DFT results

Crystal  Symmetry  System  measured  Functional  Remark  Result
ordered Ta$_{0.5}$Nb$_{0.5}$Ru  P4/mmm  -  -  DFT-PBEsol  -  unit-cell parameter a 3.031 Å; lattice constant c 6.770 Å; mass density 12.71 g/cm3; mean NN distance 2.698 Å; minimum first-shell distance around Ta 2.663 Å; maximum first-shell bond length around tantalum 2.663 Å
Sc$_{3}$YIn$_{2}$Ga$_{3}$N$_{9}$  P31m  -  -  DFT-PBEsol  -  unit-cell parameter a 5.505 Å; lattice constant c 7.708 Å; mass density 6.474 g/cm3; mean NN distance 2.177 Å; minimum first-shell distance around Ga 2.072 Å; maximum first-shell bond length around gallium 2.229 Å
GaAlO3  Cm  -  -  DFT-PBEsol  -  unit-cell parameter a 12.07 Å; lattice parameter b 2.983 Å; lattice constant c 5.723 Å; mass density 4.806 g/cm3; mean NN distance 1.827 Å; conventional unit cell angle β 103.8 °
InGa$_{5}$N$_{6}$  P3m1  -  -  DFT (r2SCAN)  -  unit-cell parameter a 3.244 Å; lattice constant c 15.94 Å; mass density 6.260 g/cm3; mean NN distance 1.961 Å; minimum first-shell distance around In 2.075 Å; maximum first-shell bond length around indium 2.180 Å
rutile-type iridium(IV) oxide  -  -4.5% uniaxial strain along [001]  unstrained IrO2 (rutile, P42/mnm): a = 4.49, c = 3.14 Å; unstrained IrO2 (tetragonal, P42/mnm): density = 11.7 g/cm³ (298 K)  DFT-PBEsol  -  unit-cell parameter a 4.547 Å; lattice constant c 3.009 Å; mass density 11.97 g/cm3; mean NN distance 1.951 Å; minimum first-shell distance around O 1.951 Å; maximum first-shell bond length around oxygen 1.965 Å
ordered ZnS$_{0.625}$Se$_{0.375}$  P3m1  -  -  DFT-PBEsol  -  unit-cell parameter a 3.859 Å; lattice constant c 25.26 Å; mass density 4.690 g/cm3; mean NN distance 2.344 Å
BeVMn  Ama2  -  -  DFT-PBEsol  -  unit-cell parameter a 7.275 Å; lattice parameter b 7.681 Å; lattice constant c 4.473 Å; mass density 6.106 g/cm3; mean NN distance 2.308 Å; minimum first-shell distance around Mn 2.198 Å
HfZrTi2O8  Cm  -  -  DFT (r2SCAN)  -  unit-cell parameter a 12.68 Å; lattice parameter b 3.862 Å; lattice constant c 6.795 Å; mass density 5.143 g/cm3; mean NN distance 1.913 Å; conventional unit cell angle β 106.7 °
Li5MnCo4O10  C2/m  -  -  PBE+U  -  unit-cell parameter a 12.48 Å; lattice parameter b 2.875 Å; lattice constant c 9.538 Å; conventional unit cell angle β 100.2 °
titanium(IV) oxide  P3$_{2}$21  -1.6% uniaxial strain along [1-100]  unstrained TiO2 (rutile, P42/mnm): density = 4.24 g/cm³  DFT (r2SCAN)  -  unit-cell parameter a 5.658 Å; lattice constant c 6.333 Å; mass density 2.244 g/cm3; mean NN distance 1.810 Å; minimum first-shell distance around Ti 1.809 Å; maximum first-shell bond length around titanium 1.813 Å
LiMnC$_{2}$O$_{6}$  R$\bar{3}$  -  -  PBE+U  -  unit-cell parameter a 4.723 Å; lattice constant c 15.45 Å
EuCuP$_{2}$  Pnma  -  -  PBE+U  -  unit-cell parameter a 20.99 Å; lattice parameter b 3.752 Å; lattice constant c 3.929 Å
TaNb$_{6}$N$_{7}$  P$\bar{6}$m2  -  -  DFT-PBE  -  unit-cell parameter a 2.959 Å; lattice constant c 20.19 Å; mass density 9.075 g/cm3; mean NN distance 2.234 Å
Bi2CoAlO6  Pmm2  -  -  rev-vdW-DF2  not the ground state  unit-cell parameter a 3.682 Å; lattice parameter b 7.380 Å; lattice constant c 4.687 Å; mass density 7.821 g/cm3; mean NN distance 1.931 Å
Hg2SSe  P3m1  -1.2% biaxial strain in the (0001) plane  -  DFT-PBEsol  -  unit-cell parameter a 4.203 Å; lattice constant c 7.041 Å; mass density 7.896 g/cm3; mean NN distance 2.568 Å; minimum first-shell distance around S 2.539 Å; maximum first-shell bond length around sulfur 2.563 Å
wurtzite indium mononitride  -  -1.5% uniaxial strain along [0001]  unstrained InN (P63mc): a = 3.548, c = 5.703 Å; unstrained InN (hexagonal, P63mc): density = 6.89 g/cm³  DFT-PBE  -  unit-cell parameter a 3.597 Å; lattice constant c 5.704 Å; mass density 6.694 g/cm3; mean NN distance 2.181 Å; minimum first-shell distance around In 2.181 Å; maximum first-shell bond length around indium 2.185 Å